Simulation summary

TiSSe [Pc] / LAK (remark: doubtful: it includes the strain energy of another functional's geometry) / energy per atom referenced to the I212121 atomic arrangement 1.295 meV atom⁻¹
CdSnAsP [C2], C2 order with 67% unlike pairs / DFT (PBEsol) / energy per atom referenced to the I212121 atomic arrangement 0.000 meV atom⁻¹
MgSiAsP [Cc], P1 configuration, 67% heteroatomic pairs / ωB97X (remark: doubtful: it includes the strain energy of another functional's geometry) / energy per atom referenced to the I212121 atomic arrangement -3.101 meV atom⁻¹
AgInTeSe [Pc], P1 order with 50% unlike pairs / DFT (LDA) (remark: doubtful: it includes the strain energy of another functional's geometry) / energy per atom referenced to the I212121 atomic arrangement 4.155 meV atom⁻¹